Simulation summary

Crystal  Symmetry  Case  Functional  Remark  Result
HgZnSSe  No. 156  (11-20) facet, 6.0 Å film  DFT (PBEsol)  -  mean NN distance 2.377 Å; film thickness (nucleus to nucleus) 4.681 Å; smallest interatomic separation 2.265 Å
Pd-Ni-Bi compound PdNiBi2  No. 164  (11-20) facet, 8.5 Å film  DFT (PBE)  -  mean NN distance 2.680 Å; film thickness (nucleus to nucleus) 6.404 Å; smallest interatomic separation 2.618 Å
nickel arsenide NiAs2  -  (111) thin film, about 10 Å thick, with Sb for the outermost As  DFT (PBE)  -  mean NN distance 2.541 Å; distance between the outermost atomic planes 9.015 Å; nearest-neighbour separation between a substitutional atom and the host film 2.674 Å
W-Mo compound WMo2  -  (010) thin film, about 9 Å thick ({110} on the underlying cubic axes), with Ru for the outermost Mo  DFT (PBEsol)  -  mean NN distance 2.595 Å; distance between the outermost atomic planes 6.691 Å; nearest-neighbour separation between a substitutional atom and the host film 2.568 Å
PbSiGe2  R3m  (11-20) surface, 6.3 Å film  DFT (PBE)  -  mean NN distance 2.487 Å; film thickness (nucleus to nucleus) 5.257 Å; smallest interatomic separation 2.378 Å
VReSi4  C2/m  (100) surface, 19.1 Å film  DFT (PBEsol)  -  mean NN distance 2.513 Å; film thickness (nucleus to nucleus) 17.83 Å; smallest interatomic separation 2.489 Å
Ni2Ga2S4Br3Cl  -  2D sheet  r2SCAN meta-GGA  -  mean NN distance 2.349 Å; distance between the outermost atomic planes 5.383 Å; a 6.842 Å; unit-cell parameter b 9.839 Å; average nearest-neighbor distance around Br (CN = 2) 2.498 Å; average nearest-neighbor distance around Cl (CN = 2) 2.280 Å
Ti-Ta-Al compound TiTaAl4  No. 38  (010) facet, 5.9 Å film  DFT (PBE)  -  mean NN distance 2.727 Å; film thickness (nucleus to nucleus) 4.073 Å; smallest interatomic separation 2.663 Å
theta-Al2Cu  No. 140  (101) facet, 9.4 Å film  DFT (PBEsol)  -  mean NN distance 2.489 Å; film thickness (nucleus to nucleus) 8.067 Å; smallest interatomic separation 2.422 Å
Mn-Fe compound MnFe  No. 123  (110) facet, 8.6 Å film  DFT (PBEsol)  doubtful  mean NN distance 2.371 Å; film thickness (nucleus to nucleus) 6.753 Å; smallest interatomic separation 2.344 Å
W2MoGe2Si4  No. 44  (010) facet, 19.6 Å film  DFT (PBE)  -  mean NN distance 2.603 Å; film thickness (nucleus to nucleus) 18.21 Å; smallest interatomic separation 2.526 Å
zirconium sulfide ZrS  -  (110) thin film, about 8 Å thick, with Te for the outermost S  DFT (PBE)  -  mean NN distance 2.596 Å; distance between the outermost atomic planes 7.103 Å; nearest-neighbour separation between a substitutional atom and the host film 2.838 Å